Simulation summary

Within r2SCAN, BaNi2Al3 in Cmcm is found to have a density of 5.16 g/cm³, an energy above competing phases of 42 meV/atom, a cohesive energy of 4.18 eV/atom and a states at Fermi level of 0.45 per eV per atom. tetragonal Nb<sub>2</sub>Ti<sub>2</sub>SrO<sub>6</sub> in P4/mmm, #123 was studied in r2SCANh, where its density equals 5.80 g/cm³ and its energy above competing phases equals 40 meV/atom. Within r2SCAN, trigonal Zr<sub>8</sub>H in P3m1, #156 (spin polarization neglected) is found to have a density of 6.32 g/cm³, a cohesive energy of 5.37 eV/atom and a states at Fermi level of 0.993 per eV per atom. hexagonal Rh<sub>3</sub>Ni<sub>2</sub>La in P6/mmm, #191 was studied in r2SCAN, where its density equals 9.78 g/cm³, its energy above competing phases equals 6 meV/atom, its cohesive energy equals 5.29 eV/atom and its states at Fermi level equals 0.94 per eV per atom. Ta3V7Si6 in P-62m was studied in PBEsol, where its density equals 8.11 g/cm³, its energy above competing phases equals 28 meV/atom and its states at Fermi level equals 0.66 per eV per atom. cubic Pt<sub>5</sub>AgS<sub>8</sub> in F-43m, #216 was studied in r2SCAN, where its density equals 8.56 g/cm³, its cohesive energy equals 4.28 eV/atom and its states at Fermi level equals 0.432 per eV per atom. rhombohedral InBiSe<sub>3</sub> in R3m, #160 was studied in r2SCAN+rVV10, where its density equals 6.84 g/cm³, its energy above competing phases equals 4 meV/atom and its cohesive energy equals 3.19 eV/atom. rhombohedral CdCa<sub>7</sub>Sr<sub>24</sub>O<sub>32</sub> in R3m, #160 (spin polarization neglected) was studied in PBE0, where its density equals 4.78 g/cm³.